r²SCAN+rVV10 gives triclinic Pb₂K₂As₄S₉ (P1) a volume per atom of 26.8 Å³ per atom.
r²SCAN+rVV10 gives tetragonal AgCsBrCl (P4/nmm) a heat of formation of -1.37 eV atom⁻¹.
HSE06 predicts that anticotunnite Na₂S has a computed smallest direct band-gap energy Eg,dir of 3.23 eV.
r²SCAN+D4 predicts that rhombohedral AuSiAs (R3m) has a volume per atom of 22.3 Å³ per atom.
r²SCAN predicts that Na3Li2Ge2S5 (P-1) has a net magnetization of 0.00 μB per atom.
r²SCAN predicts that hexagonal GaZr₃ (P6₃/mmc) has a heat of formation of -0.33 eV atom⁻¹.
r²SCAN+U predicts that bartelkeite (PbFeGe₃O₇(OH)₂·H₂O) has a heat of formation of -1.59 eV atom⁻¹.
r²SCAN, averaged at 300 K predicts that Lu2Sn2O7 (Fd-3m) has an average hole effective mass of 1.91 m_0.
HSE06 predicts that tetragonal Mg₂Na₂KH₇ (I4/mmm) has a computed smallest direct band-gap energy Eg,dir of 4.85 eV.
r²SCAN+rVV10 predicts that BaHCl (P4/nmm) has a highest Γ-point phonon frequency without LO–TO splitting of 910 1/cm, a wavenumber of the most intense Raman band in the 120–400 cm⁻¹ region of 161 1/cm, a Raman scattering efficiency of the strongest peak in the 120–400 cm⁻¹ range of 45.1 10⁻⁹ per cm and steradian, a total Raman scattering efficiency in the 120–400 cm⁻¹ range (excluding LO modes) of 73.7 10⁻⁹ per cm and steradian and an area of the dominant Raman band in the 120–400 cm⁻¹ window normalised to the whole-spectrum area of 10 %.
r²SCAN+rVV10 predicts that orthorhombic PtCa₃N (Cmcm) has a calculated density of 5.23 g cm⁻³, an energy above the lowest-energy combination of other phases of 70 meV atom⁻¹, a cohesive energy per atom of 4.38 eV atom⁻¹ and a density of states at the Fermi energy of 0.39 per eV per atom.
r²SCAN+rVV10 predicts that KMg3Pt2 (P6/mmm) has a calculated density of 6.04 g cm⁻³, an energy above the lowest-energy combination of other phases of 206 meV atom⁻¹, a cohesive energy per atom of 3.54 eV atom⁻¹ and a density of states at the Fermi energy of 0.32 per eV per atom.
r²SCAN gives HfFeC2 (Amm2) a volume per atom of 10.4 Å³ per atom.
PBEsol gives tetragonal Ru₂LuSi₂ (I4/mmm) an Allen–Dynes logarithmic average frequency of 17.9 meV and a λ⟨ω²⟩ of 198 meV².
r²SCAN predicts that the (201) surface of Nb6GeSb (Pm-3) has a specific surface energy of 2.09 J/m2.
r²SCAN gives CsZnGa6 (R-3m) a calculated density of 5.52 g cm⁻³, an energy above the lowest-energy combination of other phases of 67 meV atom⁻¹, a cohesive energy per atom of 2.48 eV atom⁻¹ and a density of states at the Fermi energy of 0.35 per eV per atom.